Q: What does PET-OMAD-S (machine-learned potential) give for ordered Ge₀.₂₅Sn₀.₆₂₅Si₀.₁₂₅ (R3m, rhombohedral) (remark: doubtful: the cell and its end members may not have kept one structure)?
A: The formation energy referenced to the R3m phases of GeSi₃ and GeSn₃ is 38.18 meV per atom.